1. Ge5Si (Imm2), (001) in-plane biaxial strain of +1%: PBEsol ΔE vs. the undeformed cell 1.758 meV per atom, ⟨σ∥⟩ (tension positive) 1.292 GPa
2. tetragonal tungsten silicide, uniaxially strained by -2% along [001]: PET-OMat-S (machine-learned potential) ΔE vs. the undeformed cell 8.011 meV per atom, uniaxial tensile stress (negative in compression) -9.489 GPa
3. Co5Pd2 (C2/m), (100) in-plane biaxial strain of +1.5%: PBEsol (remark: doubtful) ΔE vs. the undeformed cell 6.006 meV per atom
4. NaMgAs (P4/nmm), -1.5% uniaxial strain along [100], other dimensions held: PBEsol ΔE vs. the undeformed cell 1.558 meV per atom, uniaxial tensile stress (negative in compression) -1.246 GPa
5. hexagonal La2O3 (P-3m1), +1% biaxial strain in the (0001) plane, other dimensions held: PBE ΔE vs. the undeformed cell 2.877 meV per atom, ⟨σ∥⟩ (tension positive) 2.992 GPa
6. ordered Sn0.375Ge0.0625Si0.5625 (R3m), uniaxial ε_[11-20] = -1.5%, ε⊥ = 0: GFN1-xTB (tight binding) ΔE vs. the undeformed cell 1.209 meV per atom, uniaxial tensile stress (negative in compression) -1.144 GPa
7. Zr2SnPtS8 (C2/m), +2.4% biaxial strain in the (100) plane, other dimensions held: PBE ΔE vs. the undeformed cell 7.607 meV per atom, ⟨σ∥⟩ (tension positive) 2.084 GPa
8. Ti (titanium) (Fm-3m), (110) in-plane biaxial strain of +3%: PET-OMat-S (machine-learned potential) ΔE vs. the undeformed cell 12.05 meV per atom, ⟨σ∥⟩ (tension positive) 3.956 GPa